DFT results

Ti5MoRu4 (#123) by MACE-MPA-0 (machine-learned potential) → elastic constant C44 67.68 GPa, Poisson's ratio (Hill average) 0.314, longitudinal speed of sound in a polycrystal 6.289 km/s, transverse speed of sound in a polycrystal 3.278 km/s, elastic Debye temperature 444.6 K
Mg4Pt2Ag (R-3m) by PET-MAD-S 1.6 (machine-learned potential) → elastic constant C44 33.05 GPa, Poisson's ratio (Hill average) 0.312, longitudinal speed of sound in a polycrystal 3.982 km/s, transverse speed of sound in a polycrystal 2.083 km/s, elastic Debye temperature 264.8 K
FePt2Au (#166) by EAM (force field) → elastic constant C44 34.94 GPa, Poisson's ratio (Hill average) 0.400, longitudinal speed of sound in a polycrystal 3.823 km/s, transverse speed of sound in a polycrystal 1.558 km/s, elastic Debye temperature 216.0 K
CoCu5Al (#107) by EAM (force field) → elastic constant C44 53.09 GPa, Poisson's ratio (Hill average) 0.349, longitudinal speed of sound in a polycrystal 4.428 km/s, transverse speed of sound in a polycrystal 2.134 km/s, elastic Debye temperature 308.1 K